First-principles data

ZrGe2 in Cmcm, no. 63
functional: r²SCAN, for the best-conducting or the mean polarisation
remark: above a zero of ε1 at 0.66 eV that is too damped to count
lowest plasmon energy (best-conducting or mean polarization): 17.79 eV